DFT results

| Crystal | Case | Functional | Remark | Result |
|---|---|---|---|---|
| Rh(111) slab, initially bare, with Cl surface coverage of 4.0 atoms per square nanometre | periodic surface cell, 0.75 nm² in area | r2SCAN+rVV10 | r2SCAN+rVV10's magnetism here may be an artefact | mean Bader charge before the modification (surface Rh bonded to 1 Cl of the added atoms) -0.05 e; mean Bader charge after the modification (surface Rh bonded to 1 Cl of the added atoms) 0.09 e; mean length of the intact back bonds to Rh before the modification (surface Rh bonded to 1 Cl of the added atoms) 2.668 Å; mean length of the intact back bonds to Rh after the modification (surface Rh bonded to 1 Cl of the added atoms) 2.673 Å |
| initially bare α-Al2O3(1-102), after replacing 1.6 O per nm² by S | periodic surface cell, 1.22 nm² in area | r2SCAN+rVV10 | - | mean Bader charge before the modification (surface Al bonded to 1 S of the added atoms) 2.58 e; mean Bader charge after the modification (surface Al bonded to 1 S of the added atoms) 2.53 e; mean length of the intact back bonds to O before the modification (surface Al bonded to 1 S of the added atoms) 1.887 Å; mean length of the intact back bonds to O after the modification (surface Al bonded to 1 S of the added atoms) 1.898 Å |
| restructured low-cristobalite SiO2(101) carrying NH2, after uptake of 0.6 HCl nm⁻² | periodic surface cell, 1.63 nm² in area | r2SCAN+rVV10 | the surface is metastable, as it has a lower form | mean Bader charge before the modification (surface N bonded to 1 H of the added atoms) -1.61 e; mean Bader charge after the modification (surface N bonded to 1 H of the added atoms) -1.46 e |
| β-Si3N4(10-10) with 4.5 NH2 per nm² and 4.5 NH per nm², after exchanging 4.5 NH2 per nm² for Br | periodic surface cell, 1.32 nm² in area | r2SCAN+rVV10 | - | mean Bader charge before the modification (surface Si bonded to 1 Br of the added atoms) 3.21 e; mean Bader charge after the modification (surface Si bonded to 1 Br of the added atoms) 3.10 e; mean length of the intact back bonds to N before the modification (surface Si bonded to 1 Br of the added atoms) 1.733 Å; mean length of the intact back bonds to N after the modification (surface Si bonded to 1 Br of the added atoms) 1.722 Å |
| initially bare diamond(100), with symmetric dimers (2×1), after adsorbing 7.9 Cl per nm² | 1.01 nm² cell | r2SCAN+rVV10 | r2SCAN+rVV10's magnetism here may be an artefact | mean Bader charge before the modification (surface C bonded to 1 Cl of the added atoms) -0.04 e; mean Bader charge after the modification (surface C bonded to 1 Cl of the added atoms) 0.16 e; mean length of the intact back bonds to C before the modification (surface C bonded to 1 Cl of the added atoms) 1.469 Å; mean length of the intact back bonds to C after the modification (surface C bonded to 1 Cl of the added atoms) 1.569 Å |
| Pd(100) slab, initially bare, with Cl surface coverage of 19.8 atoms per square nanometre | periodic surface cell, 1.21 nm² in area | r2SCAN+rVV10 | a rebuilt layer, which a real surface needn't reach; its electronic state is in doubt; r2SCAN+rVV10's magnetism here may be an artefact | mean Bader charge before the modification (lifted surface Pd bonded to 4 Cl of the added atoms) -0.03 e; mean Bader charge after the modification (lifted surface Pd bonded to 4 Cl of the added atoms) 0.68 e; mean length of the intact back bonds to Pd before the modification (lifted surface Pd bonded to 4 Cl of the added atoms) 2.750 Å; mean length of the intact back bonds to Pd after the modification (lifted surface Pd bonded to 4 Cl of the added atoms) 3.369 Å |
| AlN(0001) with every outermost Al singly capped (OH:H2O = 3:1), after adsorptive uptake of 1.0 HCl nm⁻² | periodic surface cell, 1.00 nm² in area | r2SCAN+rVV10 | a rebuilt layer, which a real surface needn't reach; the polar slab has an unscreened field; the starting surface has a lower form | mean Bader charge before the modification (lifted surface Al bonded to 1 Cl of the added atoms) 2.52 e; mean Bader charge after the modification (lifted surface Al bonded to 1 Cl of the added atoms) 2.58 e |
| Ge(100)-(2×1):H (one H on each dimer atom) with 6.3 H per nm² replaced by Cl | periodic surface cell, 1.28 nm² in area | r2SCAN+rVV10 | - | mean Bader charge before the modification (surface Ge bonded to 1 Cl of the added atoms) 0.31 e; mean Bader charge after the modification (surface Ge bonded to 1 Cl of the added atoms) 0.52 e; mean length of the intact back bonds to Ge before the modification (surface Ge bonded to 1 Cl of the added atoms) 2.463 Å; mean length of the intact back bonds to Ge after the modification (surface Ge bonded to 1 Cl of the added atoms) 2.472 Å |
| GaN(0001), with three F for every four top Ga atoms, after replacing 3.8 N per nm² by 3 F each | 1.05 nm² cell | r2SCAN+rVV10 | a rebuilt layer, which a real surface needn't reach; the polar slab has an unscreened field | mean Bader charge before the modification (lifted surface Ga bonded to 3 F of the added atoms) 1.78 e; mean Bader charge after the modification (lifted surface Ga bonded to 3 F of the added atoms) 2.18 e |